Computed values

| crystal | symmetry | case | functional | remark | ²⁹Si a_iso [MHz] | anisotropic part b of the silicon-29 hyperfine interaction (where A∥ = a + 2b) [MHz] |
|---|---|---|---|---|---|---|
| quartz (SiO₂) | P3₂21 | Pt_Si, charge +1, spin 1/2, about C2 symmetry, nucleus: Si with 4 O at 1.59 to 1.68 Å, 3.15 Å from the atom with the most spin, mean of 2 alike | r2SCAN on HSE06 geometries | the ground state is unsure; the isotropic part lacks core polarization | 9.45 | -0.27 |
| beta-Si3N4 | P63/m | Zn on Si's site, charge 0, spin 1, about Cs symmetry, nucleus: Si with 4 N at 1.72 to 1.73 Å, 4.1 Å from the atom with the most spin, mean of 2 alike | DD-PBE0 on HSE06 geometries | the isotropic part lacks core polarization | 13.6 | 0.18 |
| diamond cubic Si | Fd-3m | Ag on Si's site, charge -2, spin 1/2, about C1 symmetry, nucleus: Si with 4 Si at 2.35 to 2.36 Å, 3.84 Å from the atom with the most spin | hybrid DFT (HSE06) | the isotropic part lacks core polarization | -20.6 | -2.91 |
| Si₂N₂O | Cmc2₁ | nearest-neighbor C_N–v_O pair, charge 0, spin 1/2, about C1 symmetry, nucleus: Si with 3 N at 1.74 to 1.76 Å, 3.9 Å from the atom with the most spin | hybrid DFT (HSE06) | the isotropic part lacks core polarization | -33.0 | -2.67 |
| 3C-SiC | F-43m | N on C's site next to a vacancy of C, 3C polytype, charge 0, spin 1/2, about Cs symmetry, nucleus: Si with 2 C at 2.01 to 2.02 Å and 3 Si at 2.37 to 2.64 Å, 2.63 Å from the atom with the most spin | PBEsol on HSE06 geometries | the isotropic part lacks core polarization | 29.0 | -5.55 |
| zinc-blende Si₀.₅Ge₀.₅ | - | nearest-neighbor v_Ge–v_Si pair, an ordered alloy, charge -1, spin 1/2, about C1 symmetry, nucleus: Si with 4 Ge at 2.39 to 2.43 Å, 5.88 Å from the atom with the most spin | PBEsol on HSE06 geometries | the ground state is unsure; sensitive to the k-mesh; the isotropic part lacks core polarization | -15.4 | -4.59 |
| hafnon (HfSiO₄) | - | nearest-neighbor N_O–v_O pair, charge 0, spin 1/2, about Cs symmetry, nucleus: Si with 4 O at 1.63 to 1.65 Å, 5.5 Å from the atom with the most spin | r2SCAN on HSE06 geometries | this charge is never the stable one; the isotropic part lacks core polarization | -12.6 | -0.55 |